Computed values

With r2SCAN+rVV10, we obtain for As2Br9Tl3 [Cm, monoclinic] a pressure derivative of the band gap of -205 meV/GPa, a calculated band-gap deformation potential dE_g/d ln V of 3.56 eV, a calculated hydrostatic deformation potential of the lowest direct gap (dE/d ln V) of 3.55 eV and a bulk modulus −V(∂P/∂V) of 17.4 GPa. With r2SCAN+rVV10, we obtain for CaSc2Se4 [P2/m, monoclinic] a pressure derivative of the band gap of -40.1 meV/GPa, a calculated band-gap deformation potential dE_g/d ln V of 2.07 eV, a calculated hydrostatic deformation potential of the lowest direct gap (dE/d ln V) of 2.07 eV and a bulk modulus −V(∂P/∂V) of 51.6 GPa. With DFT-r2SCAN, we obtain for Ca2N2Se [P-1, triclinic] a pressure derivative of the band gap of -21.5 meV/GPa, a calculated band-gap deformation potential dE_g/d ln V of 1.25 eV, a calculated hydrostatic deformation potential of the lowest direct gap (dE/d ln V) of 1.74 eV, a slope of ln(magnetic moment) vs. ln(volume) of 0.65 and a bulk modulus −V(∂P/∂V) of 58.3 GPa. With r2SCAN+rVV10, we obtain for AgSSrTe2Y [Cmcm, orthorhombic] a pressure derivative of the band gap of -57.7 meV/GPa, a calculated band-gap deformation potential dE_g/d ln V of 2.85 eV, a calculated hydrostatic deformation potential of the lowest direct gap (dE/d ln V) of 2.10 eV and a bulk modulus −V(∂P/∂V) of 49.3 GPa. With r2SCAN+U, we obtain for Bi3CrO7 [C2221] a pressure derivative of the band gap of -7.5 meV/GPa, a calculated band-gap deformation potential dE_g/d ln V of 1.02 eV, a calculated hydrostatic deformation potential of the lowest direct gap (dE/d ln V) of -0.40 eV, a slope of ln(magnetic moment) vs. ln(volume) of 0.08 and a bulk modulus −V(∂P/∂V) of 136 GPa. Calculations on CrLiO4Tl [P63, hexagonal] with DFT-r2SCAN yield a pressure derivative of the band gap of -83.7 meV/GPa, a calculated band-gap deformation potential dE_g/d ln V of 2.64 eV, a calculated hydrostatic deformation potential of the lowest direct gap (dE/d ln V) of 1.42 eV and a bulk modulus −V(∂P/∂V) of 31.5 GPa. Calculations on CoCuF6 [C2/m, monoclinic] with r2SCAN+U+rVV10 yield a pressure derivative of the band gap of 4.7 meV/GPa, a calculated band-gap deformation potential dE_g/d ln V of -0.19 eV, a calculated hydrostatic deformation potential of the lowest direct gap (dE/d ln V) of -0.32 eV, a slope of ln(magnetic moment) vs. ln(volume) of 0.02 and a bulk modulus −V(∂P/∂V) of 39.8 GPa. Calculations on C26H40P2 [P-1, triclinic] with r2SCAN+rVV10 yield a pressure derivative of the band gap of -53.3 meV/GPa, a calculated band-gap deformation potential dE_g/d ln V of 0.57 eV, a calculated hydrostatic deformation potential of the lowest direct gap (dE/d ln V) of 0.55 eV and a bulk modulus −V(∂P/∂V) of 10.7 GPa. Calculations on LaS6Y3 [P21/m, monoclinic] with DFT-r2SCAN yield a pressure derivative of the band gap of -36.2 meV/GPa, a calculated band-gap deformation potential dE_g/d ln V of 2.69 eV, a calculated hydrostatic deformation potential of the lowest direct gap (dE/d ln V) of 2.69 eV and a bulk modulus −V(∂P/∂V) of 74.5 GPa. Calculations on Sn3PS4F3 [R3] with DFT-r2SCAN yield a pressure derivative of the band gap of -61.6 meV/GPa, a calculated band-gap deformation potential dE_g/d ln V of 0.55 eV, a calculated hydrostatic deformation potential of the lowest direct gap (dE/d ln V) of 1.06 eV and a bulk modulus −V(∂P/∂V) of 9.0 GPa. With r2SCAN+rVV10, we obtain for As2MgS4 [C2/m, monoclinic] a pressure derivative of the band gap of -71.5 meV/GPa, a calculated band-gap deformation potential dE_g/d ln V of 1.58 eV, a calculated hydrostatic deformation potential of the lowest direct gap (dE/d ln V) of 2.07 eV and a bulk modulus −V(∂P/∂V) of 22.1 GPa. Calculations on Ba3PSb [Cmmm, orthorhombic] with r2SCAN+rVV10 yield a pressure derivative of the band gap of -15.8 meV/GPa, a calculated band-gap deformation potential dE_g/d ln V of 0.46 eV, a calculated hydrostatic deformation potential of the lowest direct gap (dE/d ln V) of 0.46 eV and a bulk modulus −V(∂P/∂V) of 29.1 GPa.